Calculated properties

Formula; Symmetry; Case; Method; Result; measured
β-Ga2O3; C2/m, No. 12; -; PBEsol; "lowest zone-center optical phonon frequency (negative if imaginary) 106.0 cm^-1; orientation-averaged phonon thermal conductivity at room temperature 16.56 W/m·K; κ_l,avg (300 K, no isotope scattering) 16.72 W/m·K"; thermal conductivity 0.2 W/(cm K) (β)
HfCu4Zn; F-43m; -; PBEsol; lowest zone-center optical phonon frequency (negative if imaginary) 97.04 cm^-1; -
monoclinic Al3Zr6CN2; C2/m, No. 12; -; r2SCAN; lowest zone-center optical phonon frequency (negative if imaginary) 114.3 cm^-1; -
trigonal Bi2STeCl2; P3m1, No. 156; -; r2SCAN+D3(BJ); lowest zone-center optical phonon frequency (negative if imaginary) 20.12 cm^-1; -
MgAl2O4 spinel; Fd-3m; +1.2% uniaxial strain along [111]; r2SCAN+D3(BJ); "lowest zone-center optical phonon frequency (negative if imaginary) 261.4 cm^-1; average high-frequency dielectric constant 2.902; orientationally averaged refractive index in the long-wavelength limit 1.704; signed birefringence (n_ε − n_ω) 0.007"; "unstrained MgAl2O4 (Fd-3m): electronic permittivity 2.95 (square of refractive index, labelled sodium D line); unstrained MgAl2O4 (spinel, Fd-3m): refractive index 1.72 (visible light)"
tetragonal Ti6Ga2C (titanium gallium carbide); P4/mmm, No. 123; -; PBEsol; lowest zone-center optical phonon frequency (negative if imaginary) 139.1 cm^-1; -
monoclinic Li2TeIBr5; Cm, No. 8; +2% uniaxial strain along [100], other dimensions held; r2SCAN+D3(BJ); lowest zone-center optical phonon frequency (negative if imaginary) 57.17 cm^-1; -
cubic NbCaO3; -; -; MACE-MPA-0 (machine-learned potential); lowest zone-center optical phonon frequency (negative if imaginary) -137.8 cm^-1; -
monoclinic ZrTiO4 (zirconium titanium oxide); C2, No. 5; +3% biaxial strain in the (001) plane; r2SCAN; lowest zone-center optical phonon frequency (negative if imaginary) 144.4 cm^-1; -
tetragonal SrYSi (strontium yttrium silicide); P4/nmm, No. 129; -; PBEsol; "lowest zone-center optical phonon frequency (negative if imaginary) 68.96 cm^-1; phonon contribution to the basal-plane electrical resistivity at room temperature 97.54 μΩ cm; 300 K lattice-scattering resistivity along c 132.8 μΩ cm; electron-phonon coupling parameter 0.605; electronic MFP λ_e (T = 300 K) 2.188 nm"; -
tetragonal XeF2; I4/mmm, No. 139; at 4 GPa; PET-OMAD-S+D3(BJ) (machine-learned potential); lowest zone-center optical phonon frequency (negative if imaginary) 169.9 cm^-1; -
cubic TiIrRhGa intermetallic; F-43m, No. 216; -; PBEsol; lowest zone-center optical phonon frequency (negative if imaginary) 121.9 cm^-1; -
orthorhombic In3GaAs4 (indium gallium arsenide); Pmm2, No. 25; -; PBEsol; lowest zone-center optical phonon frequency (negative if imaginary) 46.99 cm^-1; -
tetragonal Al4NPSbAs; I-4, No. 82; -; PBEsol; lowest zone-center optical phonon frequency (negative if imaginary) 99.37 cm^-1; -
PbSc2RuO6; R3; +1% biaxial strain in the (0001) plane; SevenNet-l3i5 (machine-learned potential); lowest zone-center optical phonon frequency (negative if imaginary) 81.48 cm^-1; -
rhombohedral In3AlSe6 (indium aluminum selenide); R3, No. 146; -0.75% biaxial strain in the (0001) plane; PBEsol; lowest zone-center optical phonon frequency (negative if imaginary) 49.47 cm^-1; -